Simulation summary

As2Se3 [C2/m], Cu on As's site, on the 4i site with 6 Se neighbours at a mean 2.68 Å by r2SCAN+rVV10 → d_NN(Cu–Se) at q = +2 2.34 Å, Cu dopant offset from the lattice site at q = +2 0.96 Å, d_NN(Cu–Se) at q = -1 2.37 Å, Cu dopant offset from the lattice site at q = -1 0.52 Å, d_NN(Cu–Se) at q = -2 2.36 Å, Cu dopant offset from the lattice site at q = -2 0.75 Å